Simulation summary

When TiTaN2 (P-6m2) is calculated with DFT-PBE, the DOS within ~0.4 eV of EF is 0.430 states/eV per atom.
When Ti4GaSn (P-6m2) (SL with (m, n) = (1, 1)) is calculated with MACE-MPA-0 (machine-learned potential), the volume per atom is 17.3 Å^3/atom.
We ran MACE-MPA-0 (machine-learned potential) on Ba3SrBiSb (Imm2) (SL with (m, n) = (1, 1)) and found that its incompressibility is 22 GPa.
When a sheet of HfS2 (two layers, parallel, S over S) is calculated with HSE06@PBE, the CBM depth below vacuum is 4.86 eV.
When Sc2TaNbRu4 (P4/nmm) (2 + 2 superlattice) is calculated with DFT-PBEsol, the volume per atom is 15.5 Å^3/atom.
We ran DFT-PBE on Cs2Pb2Br3Cl3 (R-3m) (SL with (m, n) = (1, 1)) and found that its direction-averaged hole mass mh (harmonic mean) is 0.143 m₀.
We ran PET-MAD-S 1.6 (machine-learned potential) on Cd3HgS2Te2 (P3m1) and found that its shear modulus (VRH average) is 11.19 GPa, its E_Hill is 31.07 GPa, its elastic tensor component C11 is 64.02 GPa, its elastic tensor component C12 is 38.38 GPa, its elastic tensor component C13 is 33.41 GPa and its elastic tensor component C33 is 77.35 GPa.
When a nanosheet of MgSiS3 (bilayer, parallel stacking, S above subsurface S) is calculated with DFT (LDA) (remark: doubtful), the work function φ is 5.19 eV.
When Pd2SiGe (P21/c) (SL with (m, n) = (2, 2)) is calculated with DFT-r2SCAN, the volume per atom is 15.5 Å^3/atom.
We ran DFT-PBE on TiSiGe2 (P-4m2) (SL with (m, n) = (3, 3)) and found that its volume per atom is 23.5 Å^3/atom.
We ran DFT-PBEsol on Al3PSbAs (Pmm2) (2 + 2 superlattice) and found that its volume per atom is 23.9 Å^3/atom.
We ran DFT (LDA) on a nanosheet of MnBi2Te4 and found that its net magnetic moment μ is 0.71 μ_B/atom.
We ran GFN1-xTB (tight binding) on Mo2SSe3 (P3m1) (remark: doubtful: it relaxed to a cell whose proportions differ from the given one's by over 8%) and found that its direction-averaged hole mass mh (harmonic mean) is 1.249 m₀.
We ran SCAN on BaSrTaSnO6 (P4mm) (SL with (m, n) = (1, 1)) (remark: doubtful: it includes the strain energy of another functional's geometry) and found that its enthalpy of formation is -2.83 eV per atom.
When γ-TiAl (SL with (m, n) = (1, 1)) is calculated with DFT-PBEsol, the DOS within ~0.4 eV of EF is 0.880 states/eV per atom, the polarization-averaged intraband plasma energy is 4.926 eV, the basal-plane Drude plasma energy ħω_p is 5.100 eV, the unscreened plasma frequency along c is 4.558 eV, the bulk resistivity × MFP, directional mean is 8.624 10⁻¹⁶ Ω m² and the in-plane ρλ product is 8.020 10⁻¹⁶ Ω m².
We ran PW91 on Ti2HfSiS8 (Pmmm) (SL with (m, n) = (1, 1)) and found that its DOS within ~0.4 eV of EF is 0.197 states/eV per atom.
We ran DFT-PBE on Co2Ni2CuPd (P3m1) (SL with (m, n) = (1, 1)) and found that its volume per atom is 12.0 Å^3/atom.
We ran DFT-PBEsol on Ga3AlP2Sb2 (Cm) (remark: doubtful: the gap is so narrow that the bands may be crossed or inverted) and found that its computed E_gap is 0.05 eV.
We ran PBEsol+D3(BJ) on NaAgSe (P4/nmm) (SL with (m, n) = (1, 1)) (remark: doubtful: the gap is so narrow that the bands may be inverted) and found that its direction-averaged hole mass mh (harmonic mean) is 0.142 m₀.
We ran DFT-PBEsol on CoIr (P-3m1) (SL with (m, n) = (2, 2)) and found that its volumetric mass density is 16.68 g/cm3, its mean nearest-neighbour distance is 2.489 Å, its unit-cell edge length a is 2.647 Å, its cell length c is 8.243 Å, its average bond length from Co to its 12 closest atoms is 2.568 Å and its average bond length from Ir to its 12 closest atoms is 2.646 Å.
We ran PBE+D3(BJ) on MoSeTe (P-6m2) and found that its highest zone-center phonon frequency of the computed cell is 336.3 1/cm, its direction-averaged hole mass mh (harmonic mean) is 0.783 m₀, its shear modulus (VRH average) is 41.51 GPa, its E_Hill is 98.76 GPa, its elastic tensor component C11 is 161.4 GPa and its elastic tensor component C12 is 35.54 GPa.
When InBN2 (P3m1) is calculated with DFT-PBEsol, the volume per atom is 10.4 Å^3/atom.
When MoWSSe3 (P3m1) (SL with (m, n) = (1, 1)) is calculated with PBE+D3(BJ), the volumetric mass density is 7.955 g/cm3, the mean nearest-neighbour distance is 2.489 Å, the unit-cell edge length a is 3.244 Å, the cell length c is 12.56 Å, the average bond length from W to its 6 closest atoms is 2.528 Å and the average bond length from Mo to its 6 closest atoms is 2.470 Å.
When K2TaNbO6 (R3m) is calculated with SevenNet-l3i5 (machine-learned potential), the volume per atom is 13.4 Å^3/atom.